RbMn2PuCl8 in R32 by r2SCAN+U+rVV10 shifted to the HSE06 gap => direct-transition absorption onset at α = 1 × 10⁴ cm⁻¹ 3.61 eV, computed absorption onset energy minus bandgap 0.26 eV, direct-transition absorption onset at α = 10 × 10⁴ cm⁻¹ 6.28 eV, absorption coefficient at 589 nm from direct transitions 0.00 per μm, limiting efficiency of a 0.5-micrometre-thick solar cell based on the direct absorption spectrum 0.3 %
Na2Mg3(SO4)3(OH)2·4H2O in Cmc21 by r2SCAN shifted to the HSE06 gap => direct-transition absorption onset at α = 1 × 10⁴ cm⁻¹ 7.93 eV, computed absorption onset energy minus bandgap 0.95 eV, direct-transition absorption onset at α = 10 × 10⁴ cm⁻¹ 9.19 eV, absorption coefficient at 589 nm from direct transitions 0.00 per μm, limiting efficiency of a 0.5-micrometre-thick solar cell based on the direct absorption spectrum 0.0 %
AgAsO4Pb in P-1 by r2SCAN shifted to the HSE06 gap => direct-transition absorption onset at α = 1 × 10⁴ cm⁻¹ 3.73 eV, computed absorption onset energy minus bandgap 0.31 eV, direct-transition absorption onset at α = 10 × 10⁴ cm⁻¹ 4.22 eV, absorption coefficient at 589 nm from direct transitions 0.00 per μm, limiting efficiency of a 0.5-micrometre-thick solar cell based on the direct absorption spectrum 0.4 %
PON in P1 by r2SCAN shifted to the HSE06 gap => direct-transition absorption onset at α = 1 × 10⁴ cm⁻¹ 6.90 eV, computed absorption onset energy minus bandgap 0.23 eV, direct-transition absorption onset at α = 10 × 10⁴ cm⁻¹ 7.43 eV, absorption coefficient at 589 nm from direct transitions 0.00 per μm, limiting efficiency of a 0.5-micrometre-thick solar cell based on the direct absorption spectrum 0.0 %
ditantalum pentoxide (Ta2O5) in Cmcm by r2SCAN shifted to the HSE06 gap => direct-transition absorption onset at α = 1 × 10⁴ cm⁻¹ 4.84 eV, computed absorption onset energy minus bandgap 0.17 eV, direct-transition absorption onset at α = 10 × 10⁴ cm⁻¹ 5.44 eV, absorption coefficient at 589 nm from direct transitions 0.00 per μm, limiting efficiency of a 0.5-micrometre-thick solar cell based on the direct absorption spectrum 0.0 %
disodium tetrachloropalladate (Na2PdCl4) in P4/ncc by r2SCAN shifted to the HSE06 gap => direct-transition absorption onset at α = 1 × 10⁴ cm⁻¹ 3.56 eV, computed absorption onset energy minus bandgap 0.66 eV, direct-transition absorption onset at α = 10 × 10⁴ cm⁻¹ 4.91 eV, absorption coefficient at 589 nm from direct transitions 0.00 per μm, limiting efficiency of a 0.5-micrometre-thick solar cell based on the direct absorption spectrum 1.1 %
Na2TlAlF6 in R3 by r2SCAN shifted to the HSE06 gap => direct-transition absorption onset at α = 1 × 10⁴ cm⁻¹ 6.24 eV, computed absorption onset energy minus bandgap 0.15 eV, direct-transition absorption onset at α = 10 × 10⁴ cm⁻¹ 6.57 eV, absorption coefficient at 589 nm from direct transitions 0.00 per μm, limiting efficiency of a 0.5-micrometre-thick solar cell based on the direct absorption spectrum 0.0 %
C5H5CuN3O5 in Pnma by r2SCAN+rVV10 shifted to the HSE06 gap => direct-transition absorption onset at α = 1 × 10⁴ cm⁻¹ 3.79 eV, computed absorption onset energy minus bandgap 0.03 eV, direct-transition absorption onset at α = 10 × 10⁴ cm⁻¹ 3.82 eV, absorption coefficient at 589 nm from direct transitions 0.00 per μm, limiting efficiency of a 0.5-micrometre-thick solar cell based on the direct absorption spectrum 0.3 %